First-principles data

| formula | space group | case | theory | volume [A^3/atom] |
|---|---|---|---|---|
| CdLi$_{2}$Se$_{4}$Si | I$\bar{4}$ | uniaxial strain ∥ [100]: -1.6% | DFT (PBEsol) | 23.7 |